DFT results

When NiZrSi4 in No. 166 is calculated with PBEsol, the average DOS within approximately ±0.2 eV of the Fermi level is 0.284 states/eV per atom, the arithmetic mean of the Voigt and Reuss shear moduli is 75.55 GPa, the Hill Young's modulus E_H is 192.3 GPa, the c11 is 222.4 GPa, the c12 is 106.2 GPa and the c13 is 80.59 GPa.

When Sn4SrSe2S3 in No. 44 is calculated with PBEsol, the mean atomic volume is 25.5 Å^3/atom.

We ran HSE06 on In5P4Sb in No. 8 and found that its E_f is -0.29 eV/atom.

When ZnCdSeTe in No. 25 is calculated with Stillinger-Weber (force field), the mean atomic volume is 28.0 Å^3/atom.

When Cu3Pd2NiP6 in No. 148 is calculated with PET-OMat-S (machine-learned potential), the mean atomic volume is 14.6 Å^3/atom.

We ran PBEsol on Fe3GaAl2 in P4/mmm (-1.2% biaxial strain in the (001) plane) and found that its lowest Γ-point phonon frequency excluding acoustic modes (imaginary reported as negative) is 160.7 cm⁻¹.

When Al2In2PSb3 in No. 25 is calculated with r²SCAN, the mass per unit volume is 4.763 g/cc, the average nearest-neighbour interatomic distance is 2.628 Å, the lattice constant a is 4.356 Å, the b is 4.392 Å, the lattice constant c is 12.39 Å and the mean bond length between the P site and its 4 nearest neighbours is 2.550 Å.

We ran TM on Ti2Si3 in Fdd2 (remark: doubtful: it includes the strain energy of another functional's geometry) and found that its E_f is -0.68 eV/atom.